Calculated properties

According to HSE06 hybrid DFT, an O vacancy with added 2 H near the interface of orthorhombic Hf0.5Zr0.5O2(100) on amorphous SiO2 (0.3 Å into the orthorhombic Hf0.5Zr0.5O2 from interface 1) (remark: one site in one model; this method missed its lab check) has an isotropic Zr-91 hyperfine coupling of the atom with the most spin (charge state -1) of 63.5 MHz.